DFT results

O_i in amorphous InGaZnO₄, at a site where it rests at charge 0 as a peroxide ion, with O bonded to Zn at 1.94 Å, In at 2.19 Å, and O bonded to In at 2.16 Å, In at 2.20 Å, In at 2.30 Å, Fermi level at the conduction band minimum, against ½O2 by HSE06 (remark: a learned potential made the glass; not checked against measurements, and a related check on crystals missed; one site in one model) -> charged-state formation energy (q = 0) 0.75 eV, charged-state formation energy (q = -2) -0.70 eV
cyclo-C(CHCH)CHCHCHCHCH adsorption structure on Ru(101̄1) by optB88-vdW//rev-vdW-DF2 (remark: the same calculation in rev-vdW-DF2 missed its lab check) -> E_form using CH₄ gas and H₂ gas as references 5.48 eV
single-atom C adsorbate on the Mo(111) facet by rev-vdW-DF2 (remark: this method missed its lab check) -> E_form using CH₄ gas and H₂ gas as references 1.15 eV